OH-terminated anatase TiO₂(001) (4.7 terminal OH nm⁻²), Cl atom (bonded to Si, and to Ti of the surface; one of 2 alike) of intact adsorbed SiCl4, 0.78 nm⁻² coverage by r²SCAN+rVV10 (remark: the real surface's full reconstruction is left out) → bond length Cl-Si 2.28 Å, bond length Cl-Ti (to the surface) 2.48 Å, height above the adsorbate-free surface's top heavy atom 0.8 Å